DFT results

formula & system & method & remark & isotropic 29Si hyperfine parameter at the most spin-polarized atom in charge state -1 [MHz] \\
\hline
a C vacancy near the interface of SiO2 on 4H-SiC(1-100) & 3.8 Å into the 4H-SiC from interface 2, at a site bonded to 4 Si & HSE06 & one site in one model; this method missed its lab check & -365.6 \\